Calculated properties

a mean-field microkinetic model on optB88-vdW//rev-vdW-DF2 (worse than guessing on published processes) gives thermal ALD of PtSi on Si-terminated PtSi(011) (axes b < a < c) from Pt(PF3)4, then SiH4, then H2 (doses: 10 Pa for 2 s then 100 Pa for 10 s then 100 Pa for 10 s, with 5 s purges) (remark: this model missed its lab check; growth from the precursor alone may be false; its growth probably isn't truly self-limited; saturation is unsure, as dense layers rebuild the surface; self-limited growth) a net number of Pt atoms deposited per unit area per cycle at 200 °C of 1.6 atoms/nm² and a net number of Si atoms deposited per unit area per cycle at 200 °C of 1.6 atoms/nm².